Br-Ge(100) surface (2×1, 1 Br on each dimer atom), etch step (*Ge)2(*GeBr)GeBr + HBr(g) → (*Ge)2GeBr2 + *GeHBr (HBr breaking the Ge-Ge dimer bond), cell area 1.28 nm²; r2SCAN+rVV10; Ge-Br distance at the transition state (a bond that the reaction forms) 2.74 Å; Ge-H distance at the transition state (a bond that the reaction forms) 1.85 Å; bromine–hydrogen separation in the transition state for the bond that breaks 1.62 Å; TS bond distance of the Ge–Ge bond cleaved in the reaction 3.01 Å; lower bound on the wavenumber of the unstable (imaginary) mode at the TS 552 1/cm